Within r2SCAN on r2SCAN+rVV10 geometries, a surface Si atom (bonded to 3 Co and 3 Si, and to Al of the adsorbate; 0.1 Å below the adsorbate-free surface's top heavy atom) beside intact adsorbed AlMe3 on pristine CoSi2(111) terminated by a complete Si–Co–Si triple layer (0.91 nm⁻² coverage) (remark: at best metastable, as a reacted form is lower) is found to have a Bader effective charge of silicon in the ground state of 0.09 e and a Si Bader charge (core-hole state, incl. hole charge) of -0.78 e. A niobium dopant on a silicon site in quartz (silica) (P3221) (charge +1, atom: Si with 4 O at 1.60 to 1.66 Å, 3.3 Å from the defect) was studied in r2SCAN, where its ground-state partial charge on silicon from Bader analysis equals 3.22 e and its Δq_Bader(Si) relative to the pristine bulk equals -0.01 e.